Calculated properties

| Formula | System | Functional | Remark | Result |
|---|---|---|---|---|
| otherwise H-passivated Si(001)-2×1 surface | reaction AsH3(g) → AsH2* + H* (dissociative adsorption) at the two atoms of one dimer (bare Ge and bare Ge), A = 2.36 nm² per surface cell | transition-state theory on HSE06-D3(BJ)//r2SCAN+rVV10 | r2SCAN+rVV10 missed its lab check on barriers | common logarithm of the rate constant in s⁻¹ for the adsorbed reactant to cross the barrier at 800 °C 9.4; common logarithm of the rate constant in s⁻¹ for the adsorbed reactant to cross the barrier at 1000 °C 9.9 |
| otherwise clean Si(001)-2×1 under −1.5% in-plane strain | reaction SiH2Cl* → SiHCl* + H* (decomposition of an adsorbed fragment; the group's H moves to a surface Si atom that is three or more bonds from its site, and its Si atom bonds to a surface Si atom that is two bonds from its site) at the two atoms of one dimer (Si-SiH2Cl and Si-Cl), A = 2.29 nm² per surface cell | transition-state theory on HSE06-D3(BJ)//r2SCAN+rVV10 | r2SCAN+rVV10 missed its lab check on barriers; a lower path may exist | log10 of the rate constant in s⁻¹ at 400 °C 0.4; log10 of the rate constant in s⁻¹ at 600 °C 3.1; log10 of the rate constant in s⁻¹ at 800 °C 4.9; log10 of the rate constant in s⁻¹ at 1000 °C 6.0 |
| alpha-cristobalite SiO2 (101) surface, single silanol coverage 4.9 /nm² | reaction O-Zr(C5H5)(NMe2)2* → O-Zr(C5H5)(NMeCH2)* + HNMe2 (hydrogen transfer between ligands; following O-H* + ZrCp(NMe2)3 → O-Zr(C5H5)(NMe2)2* + HNMe2; the grafted Zr is bonded to one O of the surface), A = 1.63 nm² per surface cell | transition-state theory on rev-vdW-DF2//r2SCAN+rVV10 | not checked against measurements | log10 of the rate constant in s⁻¹ at 100 °C -4.7; log10 of the rate constant in s⁻¹ at 200 °C -1.0; log10 of the rate constant in s⁻¹ at 300 °C 1.5; log10 of the rate constant in s⁻¹ at 400 °C 3.2 |
| pristine β-Si3N4(0001) | etch step *NH2 + *NH → *N + NH3(g) (NH3 forming from NH2 and a neighbouring NH; once the site has reacted with 3 HCl), surface area of 1.50 nm² per cell | transition-state theory on RPBE//r2SCAN+rVV10 | not checked against measurements; the initial surface may have a lower form; the products lie above the transition state; the surface is metastable, as it has a lower form | log10 of the rate constant for crossing the barrier (in s⁻¹) at 25 °C -4.0; log10 of the rate constant for crossing the barrier (in s⁻¹) at 250 °C 3.4; log10 of the rate constant for crossing the barrier (in s⁻¹) at 600 °C 7.4 |
| otherwise H-terminated Ge(110) | reaction Sb(CH3)3(g) → Sb(CH3)2* + CH3* (dissociative adsorption) at two bonded surface atoms (bare Ge and bare Ge), A = 1.36 nm² per surface cell | transition-state theory on HSE06-D3(BJ)//r2SCAN+rVV10 | r2SCAN+rVV10 missed its lab check on barriers; a higher saddle may lie on the way | common logarithm of the rate constant in s⁻¹ for the adsorbed reactant to cross the barrier at 300 °C -1.9; common logarithm of the rate constant in s⁻¹ for the adsorbed reactant to cross the barrier at 400 °C 0.2; common logarithm of the rate constant in s⁻¹ for the adsorbed reactant to cross the barrier at 500 °C 1.8 |